Calculated properties

rock-salt vanadium carbide (space group Fm-3m); AM05; bulk modulus: 325 GPa
wurtzite aluminum antimonide (space group P6<sub>3</sub>mc); GGA-PBE; bulk modulus: 50 GPa [measured: AlSb (zincblende, F-43m): bulk modulus 58 GPa]
Co<sub>2</sub>Cu (space group P-6m2); MACE-MPA-0 (machine-learned potential); bulk modulus: 169 GPa
Al<sub>4</sub>Ni<sub>3</sub>Rh (space group P4/mmm); SevenNet-0 (machine-learned potential); bulk modulus: 170 GPa
TaW2Mo2C5 (space group P-6m2), P-6m2 order with 13% unlike pairs; PET-MAD-S 1.6 (machine-learned potential); bulk modulus: 292 GPa
PtMn<sub>3</sub> (space group Pm-3m); PET-OMat-S (machine-learned potential) (remark: not the ground state); bulk modulus: 207 GPa
NbZrBa<sub>2</sub>O<sub>6</sub> (space group P4/mmm); SevenNet-0 (machine-learned potential); bulk modulus: 151 GPa
Al<sub>4</sub>P<sub>3</sub>N (space group P-43m); GGA-PBE; bulk modulus: 99 GPa